Simulation summary

[ωB97M-V/SMD//B3LYP-D4] the first transition state in the aqueous cleavage of the In-P bond of In(OH)2(H2O)-PH2 (a cluster model of InP) by acid hydrolysis with H3O⁺, 4 further explicit waters, etchant at 1 mol/L, hydrolysis; at this point: H transfer: In(central)–P(leaving) Wiberg index = 0.72, IAO net charge q(In) of the central atom = 1.44 e, IAO charge q(P) of the leaving atom = -0.02 e
[ωB97M-V/SMD//B3LYP-D4] TS2, oxidation of In-P by H2O2 in water, cluster In(OH)2(H2O)-PH2 (model of InP), 6 further explicit waters, etchant at 1 mol/L, multistep oxidation; at this point: P-O forms, In-P breaks and O-O breaks (remark: probably too high, as this functional overestimates saddles with a long O-O bond): In(central)–P(leaving) Wiberg index = 0.58, IAO net charge q(In) of the central atom = 1.40 e, IAO charge q(P) of the leaving atom = -0.17 e